{"compound": "tetragonal PdCuAl₂", "space_group": "P4/mmm", "method": "HSE06", "density of states within about 0.2 eV of the Fermi energy [states/eV per atom]": 0.165, "mean Fermi speed [10⁵ m/s]": 13.07, "Hill shear modulus [GPa]": 54.38, "Young's modulus (Voigt–Reuss–Hill average) [GPa]": 145.2, "elastic modulus C11 [GPa]": 247.5, "elastic modulus C12 [GPa]": 56.34}
{"compound": "ScIrGa2", "space_group": "Cmcm", "method": "optB88-vdW", "density of states within about 0.2 eV of the Fermi energy [states/eV per atom]": 0.615}
{"compound": "Ni2In-type Fe₂Ge", "method": "HSE06", "density of states within about 0.2 eV of the Fermi energy [states/eV per atom]": 0.421, "spin polarization around the Fermi energy [%]": -44.35, "maximum site-projected spin moment [μB]": 3.142}
{"compound": "Sc3AuZn3Si2", "space_group": "P-62m", "method": "r2SCAN", "density of states within about 0.2 eV of the Fermi energy [states/eV per atom]": 0.224}